tetragonal Lu5Ru4In (P4/mmm, No. 123) | HSEsol+SOC | calculated E_g: 0.0 eV
tetragonal Ba2CuInO3S (P4/nmm, No. 129), under +3% shear between [110] and [001] | DFT-HSE06 | onset of the high-absorption region (α ≥ 10/μm): 3.651 eV | reflectivity at 589 nm: 16.49 % | n(589 nm): 2.362 | extinction coefficient k at 589 nm: 0.100 | n(193 nm): 2.469 | extinction coefficient k at 193 nm: 0.781